formula & case & method & remark & initial-state O 1s core-level shift (CLS) from the mean O binding energy in the defect-free film [eV] & initial-state contribution to the O 1s binding energy shift, referenced to the same atom with no defect present [eV] \\
\hline
amorphous oxide of Ga and Zn in the atomic ratio 2:1 & O atom (bonded to 3 Ga; 4.00 Å from the defect) at an O vacancy holding one H (charge +1; as H on metal; the missing O was bonded to 3 Ga; nearest metals Ga at 1.8 Å, Ga at 1.9 Å, Ga at 2.8 Å, Ga at 3.5 Å and Ga at 3.7 Å) & r2SCAN meta-GGA & not checked against measurements; a learned potential made the glass; includes a lasting rearrangement of the glass; without the cell's charged background, about 0.2 eV higher per unit of positive charge; with the core hole its sign may differ & 0.46 & -0.17 \\
amorphous In-Ga oxide (In:Ga = 1:2) & O atom (neighbours Ga at 1.86 Å (which has 5 O), Ga at 1.93 Å (5 O), In at 2.44 Å (6 O); 2.87 Å from the defect) at an O vacancy (charge +2; the missing O was bonded to 1 In and 2 Ga; nearest metals Ga at 2.1 Å, Ga at 2.4 Å, Ga at 2.8 Å, In at 3.2 Å and Ga at 3.4 Å) & r2SCAN meta-GGA & not checked against measurements; a learned potential made the glass; includes a lasting rearrangement of the glass; without the cell's charged background, about 0.2 eV higher per unit of positive charge; with the core hole its sign may differ & -0.42 & -0.36 \\
amorphous mixed oxide of indium, gallium and zinc in the atomic proportions 1:4:1 & O atom (bonded to 1 In and 2 Ga; 3.57 Å from the defect) at an O vacancy (charge 0; the missing O was bonded to 1 In and 2 Ga; nearest metals Ga at 1.3 Å, In at 1.9 Å, Ga at 2.0 Å, Zn at 3.3 Å and Ga at 3.4 Å) & r2SCAN meta-GGA & not checked against measurements; a learned potential made the glass; with the core hole its sign may differ & -0.10 & -0.06 \\
amorphous oxide of In and Zn in the atomic ratio 1:2 & O atom (bonded to 2 In and 1 Zn; 2.92 Å from the defect) at an O vacancy holding one H (charge -1; as H on metal; the missing O was bonded to 3 In and 1 Zn; nearest metals In at 2.2 Å, In at 2.2 Å, Zn at 2.3 Å, In at 2.3 Å and In at 3.1 Å) & r2SCAN meta-GGA & not checked against measurements; a learned potential made the glass; it may ionize in a larger cell; metals trap two of the electrons, and in HSE06 such forms are almost never as stable as charge +1; without the cell's charged background, about 0.2 eV higher per unit of positive charge; with the core hole its sign may differ & -0.51 & 0.07 \\